TiMnCoPt (#216) was studied in r2SCAN meta-GGA, where its minimum manganese–cobalt bond distance d_min equals 2.64 angstrom, its minimum titanium–cobalt bond distance d_min equals 2.64 angstrom and its minimum titanium–platinum bond distance d_min equals 2.64 angstrom.
Within r2SCAN meta-GGA, La2NiIrZn4 (#38) is found to have a C_abs/V of a small sphere in water (400–700 nm) of 15 μm²/μm³ and a C_abs/V of a small sphere in water (700–1350 nm) of 5.9 μm²/μm³.
Within r2SCAN meta-GGA, Li4Gd3Pb4 (#71) is found to have a Pb 6p orbital occupancy per atom of 3.3 and an occupied Pb 6p band centre relative to EF of -1.70 eV.
Within r2SCAN meta-GGA, Nb2ZnC (#194) is found to have a Bader partial charge averaged over Nb sites of 1.27 e, a Bader partial charge averaged over Zn sites of -0.64 e and a Bader partial charge averaged over C sites of -1.90 e.